With scalar-relativistic MP2, we obtain for an isolated neutral B–Bi atom pair (state: lowest found, energy reference: free atoms) (remark: not checked against measurements; lacks spin-orbit coupling, which matters here) a potential energy of interaction with the atoms 1.4 Å apart of 8.176 eV, a potential energy of interaction with the atoms 1.5 Å apart of 4.084 eV, a potential energy of interaction with the atoms 1.6 Å apart of 1.412 eV, a potential energy of interaction with the atoms 1.8 Å apart of -1.248 eV and a potential energy of interaction with the atoms 2 Å apart of -1.893 eV.
With RPBE on r²SCAN geometries, we obtain for substitutional Zr on the Ta site in amorphous TaN (averaged over the different sites) (remark: not checked against measurements; a learned potential made the glass) an E_sub with μ_Zr and μ_Ta set to the bulk elements of -0.99 eV.
Calculations on the reaction CH₃CH(CH₂)CH₃(a) → CH₃CH(CH)CH₃(a) + H(a) on Al-terminated γ-TiAl(110) with harmonic transition-state theory on rev-vdW-DF2 (remark: this method missed its lab check on barriers) yield a 200 °C forward rate constant, log10(k/s⁻¹) of 5.9, a 300 °C forward rate constant, log10(k/s⁻¹) of 7.0, a 400 °C forward rate constant, log10(k/s⁻¹) of 7.8 and a log10 of the backward rate constant in site⁻¹ s⁻¹ at 300 °C and unit coverages of 2.5.
With PBEsol on r²SCAN+rVV10 geometries, we obtain for SrTiO₃ (perovskite, 8 f.u. cell, 7 Hf in place of Ti) (one special quasirandom structure relaxed to zero stress, space group P1̄, pseudocubic a ≤ b ≤ c) (remark: this method missed its lab check) an ε_∞ along a of 4.62, a high-frequency dielectric constant along b of 4.64 and an optical dielectric constant along the c axis of 4.65.
With r²SCAN+rVV10, we obtain for one Cu atom on free-standing 1H-MoS₂ single layer with one column of S (upper and lower) substituted by O (at the site where it adsorbs) a Bader charge on the Cu atom of 0.58 e, a Cu magnetic moment (Hirshfeld) of 0.17 μB, a total spin moment of the cell of 1 μB, a minimum Cu–O distance of 2.04 Å, a minimum Cu–S distance of 2.24 Å and a minimum Cu–Mo distance of 2.66 Å.
With r²SCAN+rVV10, we obtain for the reaction Hf(NMe2)4 → C8H23HfN4* + H* (by C-H scission; Hf(NMe2)4 = tetrakis(dimethylamido)hafnium) at a full inhibitor layer of trichloro(propyl)silane (bound by Si(nPr)Cl3 → SiC3H7* + 3 Cl*; 1.3 per nm²), less one molecule per cell, on bare W(110) surface (cell footprint 1.48 nm²) (remark: the inhibitors move aside, over an unknown barrier) an atoms-in-molecules (AIM) charge of the reacting W atom at the transition state of 0.22 e, an atoms-in-molecules (AIM) charge of the reacting C atom at the transition state of 0.16 e and an atoms-in-molecules (AIM) charge of the reacting H atom at the transition state of -0.15 e.
With B2GP-PLYP-D3(BJ)//ωB97X-D3(BJ), we obtain for the gas-phase dissociative ionization e⁻ + SnEtCl3 → SnCl3⁺ + C2H5 + 2 e⁻ (remark: not checked against measurements) a 0 K thermochemical threshold energy of 11.44 eV.
With RPBE//rev-vdW-DF2, we obtain for HCHO adspecies on the Al termination of Al₃Ti(110) (remark: the same calculation in rev-vdW-DF2 missed its lab check on binding energies) a harmonic-oscillator adsorption free energy at 10 Pa, 200 °C of 0.50 eV, a harmonic-oscillator adsorption free energy at 10 Pa, 300 °C of 0.76 eV and a harmonic-oscillator adsorption free energy at 10 Pa, 400 °C of 1.02 eV.
With r²SCAN with semicore states, we obtain for an O atom (bonded to 3 In at 2.07 to 2.15 Å) in amorphous mixed oxide of indium, gallium and zinc in the atomic proportions 3:1:1 (defect-free quenched configuration #3) (remark: such values missed their lab check; a learned potential made the glass) a C_Q(¹⁷O) of 5.09 MHz.
Calculations on the gas-phase dissociative ionization e⁻ + Cu(NMe2)2 → Cu(NMe2) + NMe2⁺ + 2 e⁻ with PBE0-D3(BJ)//ωB97X-D3(BJ) (remark: not checked against measurements; a ground state's spin is unsure; the ion is taken intact, though it has a lower isomer) yield a 0 K thermochemical threshold energy of 11.35 eV.
With ωB97X-D3(BJ), we obtain for gaseous PbO2⁺ (doublet, rearranged, cation of: lead dioxide) a zero point energy (ZPE) of 0.128 eV.
With HSE06 hybrid DFT, we obtain for the Σ7 (321)[-111] symmetric tilt grain boundary in diamond-cubic Ge (remark: not checked against measurements) a grain-boundary energy, γ_GB of 0.613 J/m².
Calculations on the reaction 49/6 NiAl(s) + Ni(CO)4(g) → 11/6 Ni5Al3(s) + 4/3 Al2O3(s) + 4 C(s) with rev-vdW-DF2 (remark: this method missed its lab check, putting depositions too far uphill) yield a reaction energy (electronic) of -13.51 eV, a reaction free energy at 200 °C with each gas at 1 bar of -11.48 eV, a reaction free energy at 300 °C with each gas at 1 bar of -11.09 eV and a reaction free energy at 400 °C with each gas at 1 bar of -10.68 eV.
Calculations on the reaction Zn* + 2 F* + CO(g) → Zn vacancy + ZnF2(CO)(g) at a top Zn atom (originally bonded to 4 F and 1 O) on F-terminated wurtzite ZnO(101̄0) with 11.9 F/nm² (simulation cell with a 1.34 nm² cross-section parallel to the surface) with RPBE//r²SCAN+rVV10 (remark: not checked against measurements; the surface is metastable, as it has a lower form) yield an overall reaction energy per atom removed of 1.32 eV.
Calculations on the etch step (*O)3Si(SH) + HCl(g) → (*O)3SiCl + H2S(g) (HCl replacing SH) on (101)-oriented α-cristobalite SiO₂ with 4.9 single surface silanol groups per square nanometer (computational cell spanning 1.63 nm² in the surface plane) with HSE06-D3(BJ)//r²SCAN+rVV10 with a CCSD(T) cluster correction (remark: not checked against measurements) yield a binding energy of the reactant to the surface (negative if bound) of -0.28 eV, a ΣE(isolated products) − ΣE(isolated reactants) of -0.27 eV, a final-state energy relative to the separated reactants (products still adsorbed) of -0.73 eV and a desorption energy of the gas-phase product of 0.46 eV.
With transition-state theory on r²SCAN+rVV10 (no better than guessing on published processes), we obtain for the initial uptake of bis(ethylcyclopentadienyl)ruthenium after the inhibitor (dimethylamino)trimethylsilane (100 Pa; a full layer wherever it stays) on bare Co(0001) against SiOCH (modelled by methylated amorphous SiO₂ with 2.8 Si-CH₃ and 1.4 OH per nm²) (p_precursor = 10 Pa) (remark: this method missed its lab check on sticking probabilities; first steps on ideal surfaces, not a film's selectivity; one patch of a glass that a learned potential made; the slab may have a lower form; this approach missed its lab check on selectivity; uptake on Co(0001) may be too high) a log10 of the relative uptake rate on Co(0001) versus SiOCH at 150 °C of 20.4, a log10 of the relative uptake rate on Co(0001) versus SiOCH at 250 °C of 15.4 and a log10 of the relative uptake rate on Co(0001) versus SiOCH at 350 °C of 12.3.